Simulation summary

We ran r2SCAN+rVV10 on monoclinic MgTlKBr<sub>4</sub> in No. 11 and found that its electron effective mass along a direction 7° from [10−1] is 0.60 m_e, its electron effective mass along b is 0.71 m_e and its electron effective mass along a direction 4° from [101] is 0.94 m_e. We ran r2SCAN+rVV10 on orthorhombic PuCdRbTe<sub>3</sub> in No. 63 and found that its m<sub>e</sub>*[001] is 1.9 m_e and its m<sub>e</sub>*[100] is 6.6 m_e. When monoclinic CaNi<sub>3</sub>P<sub>4</sub>O<sub>14</sub> in No. 14 is calculated with r2SCAN+U, the m<sub>e</sub>* along [101] is 39 m_e. We ran DFT-r2SCAN on triclinic copper molybdate in No. 2 and found that its conduction-band effective mass at 9° from the a axis is 6.2 m_e and its electron effective mass at 14° from the normal to the ab plane is 18 m_e. We ran r2SCAN+rVV10 on C14H16CuN8O10 in P-1 and found that its m<sub>e</sub>* along [1−11] is 1.7 m_e and its electron effective mass along a direction 16° from [10−1] is 25 m_e. When tetragonal Na<sub>2</sub>KRbS<sub>2</sub> in No. 99 is calculated with r2SCAN+rVV10, the ab-plane effective electron mass is 0.32 m_e and the m<sub>e</sub>*[001] is 0.31 m_e. We ran DFT-r2SCAN on orthorhombic Li<sub>2</sub>VO<sub>6</sub>P in No. 33 and found that its m<sub>e</sub>*[001] is 7.1 m_e, its electron effective mass along b is 7.6 m_e and its m<sub>e</sub>*[100] is 39 m_e. We ran DFT-r2SCAN on monoclinic LiGaS<sub>2</sub>O<sub>8</sub> in No. 12 and found that its electron effective mass along b is 0.43 m_e, its conduction-band effective mass at 17° from the a axis is 1.1 m_e and its electron effective mass at 17° from the normal to the ab plane is 1.4 m_e. When monoclinic NiLi<sub>2</sub>Na<sub>2</sub>TeO<sub>6</sub> in No. 5 is calculated with r2SCAN+U, the conduction-band effective mass 16° off the bc-plane normal is 0.49 m_e, the electron effective mass along b is 0.55 m_e and the m<sub>e</sub>* (16° from [001]) is 0.57 m_e. We ran r2SCAN+rVV10 on monoclinic C<sub>4</sub>H<sub>8</sub>F<sub>2</sub>O<sub>6</sub>Pb<sub>2</sub>S<sub>2</sub> in No. 15 and found that its electron effective mass along b is 1.3 m_e and its m<sub>e</sub>*[001] is 1.5 m_e. We ran r2SCAN+rVV10 on triclinic C<sub>3</sub>H<sub>4</sub>KN<sub>3</sub>OS<sub>3</sub> in No. 2 and found that its electron effective mass along a direction 2° from [10−1] is 0.80 m_e and its conduction-band effective mass at 23° from the a axis is 6.2 m_e. We ran DFT-r2SCAN on trigonal Tl<sub>3</sub>YP<sub>2</sub>O<sub>8</sub> in No. 164 and found that its ab-plane effective electron mass is 0.66 m_e and its m<sub>e</sub>*[001] is 0.69 m_e.